the reaction CH3C(CH2)CH3* → CH3C(CH2)CH2* + H* on Ru/Si-terminated CsCl-type RuSi(110) was studied in harmonic transition-state theory on rev-vdW-DF2 (remark: this method missed its lab check on barriers), where its log10 of the forward rate constant in s⁻¹ (200 °C) equals 4.8, its log10 of the forward rate constant in s⁻¹ (300 °C) equals 6.1, its log10 of the forward rate constant in s⁻¹ (400 °C) equals 7.0, its log10 of the backward rate constant in s⁻¹ (300 °C, per site at unit coverages) equals 6.2 and its log10 of the reaction probability per collision from the gas (300 °C) equals -4.3.
Within harmonic transition-state theory on rev-vdW-DF2, dissociation of adsorbed CH3NC into adsorbed CH2NC and an adsorbed H atom on Ni-terminated δ-Ni2Si(100) (axes b < a < c) (remark: this method missed its lab check on barriers) is found to have a log10 of the forward rate constant in s⁻¹ (200 °C) of 3.4, a log10 of the forward rate constant in s⁻¹ (300 °C) of 5.0, a log10 of the forward rate constant in s⁻¹ (400 °C) of 6.1 and a log10 of the backward rate constant in s⁻¹ (300 °C, per site at unit coverages) of 9.2.